compound  space group  case  theory  remark  transition level above valence band (+3/+1) [eV]  transition level below conduction band (+3/+1) [eV]  transition level above valence band (+1/0) [eV]  transition level below conduction band (+1/0) [eV]
orthorhombic NbCuS₃  Pnma  Nb-on-Cu antisite defect  HSE06 hybrid DFT  further charges may be stable  0.50  0.52  0.71  0.31